Computed values

Calculations on antipolar orthorhombic (Pbca) ZrO2 doped with 9.38 cat.% Pb, charge-compensated by oxygen vacancies on 4.69% of the O sites (fully relaxed, single Zr29Pb3O61 SQS) with HSE06 on r²SCAN+rVV10 geometries (remark: not checked against measurements) yield a theoretical E_gap (counting any defect levels) of 3.92 eV.

Calculations on the reaction Rh(acac)(cod)* + O* → Rh(cod)* + CH3C(O)2CHC(CH3)O* on Rh(111) (acac: acetylacetonate, cod: 1,5-cyclooctadiene) with harmonic transition-state theory on rev-vdW-DF2 (remark: this method missed its lab check on barriers; the saddle is only one stage's, and another may be higher; DFT didn't follow the whole path) yield a 200 °C forward rate constant per site at unit coverages, log10(k/s⁻¹) of -0.6, a 300 °C forward rate constant per site at unit coverages, log10(k/s⁻¹) of 1.8, a 400 °C forward rate constant per site at unit coverages, log10(k/s⁻¹) of 3.5 and a log10(k_rev/s⁻¹) at 300 °C, per site at unit coverages of 8.3.

With DFT (r2SCAN), we obtain for O vacancy in amorphous Al2O3 stack with TaN(001) electrodes and 4.8 extra O per nm² (within the amorphous Al2O3 layer, d = 5.7 Å from the electrode's outermost plane, interface 2, 3 Al neighbours, 8.0×10¹³ cm^-2) (remark: one site in one model; includes a wider rearrangement of the stack; not checked against measurements) an E_form (EF = electrode Fermi level, μ referenced to molecular O2) of 6.79 eV, an O scavenging energy with the electrode interior taking up this site's O interstitially (negative = energy gain) of 5.80 eV and a reaction energy for moving this site's oxygen atom to the nearer interface (negative = exothermic) of 3.56 eV.

Calculations on gaseous ZrCl(OH) (name: chloro(hydroxo)zirconium) with ωB97M-V//ωB97X-D3(BJ) (remark: a ground state's spin is unsure) yield an anion relaxation energy (E_relaxed − E_neutral geometry) of -0.11 eV.